DFT results

Q: What does PBEsol give for monoclinic C$_{3}$H$_{5}$AuClN (P2$_{1}$/m) (remark: doubtful: it includes the strain energy of another functional's geometry)?
A: The formation energy per atom is -0.10 eV per atom.

Task: estimate the MACE-MPA-0 (machine-learned potential) result for Rh4As4Te3Se (R3) (remark: without LO-TO splitting).
Answer: highest phonon wavenumber at q = 0 (without LO–TO splitting) 226 cm⁻¹

Q: What does PBEsol give for HfZr2CrN4 (C2)?
A: The theoretical band gap E$_{g}$ is 0.00 eV.

Task: estimate the r2SCAN result for tetragonal RbNa$_{2}$MnO$_{4}$ (I-4).
Answer: mean atomic volume 16.8 Å³ per atom

Task: estimate the HSE06 result for orthorhombic Mg$_{4}$SSe$_{2}$Te (C222) (+1.6% uniaxial strain along [001], other dimensions held).
Answer: theoretical band gap E$_{g}$ 3.15 eV

Task: estimate the PBEsol result for Pd6MnNiS8 (P2/m) (+1% uniaxial strain along [100]).
Answer: mean atomic volume 16.6 Å³ per atom

Task: estimate the PET-OMat-S (machine-learned potential) result for trigonal Ga$_{3}$Al$_{3}$N$_{4}$P$_{2}$ (P3m1) (-4.5% uniaxial strain along [11-20], other dimensions held).
Answer: E(ε) − E(0) 19.66 meV atom⁻¹ and applied uniaxial stress (σ > 0 for tension) -10.19 GPa

Task: estimate the BEEF-vdW result for Hf5Ag3 (P4/mmm).
Answer: formation energy per atom -0.03 eV per atom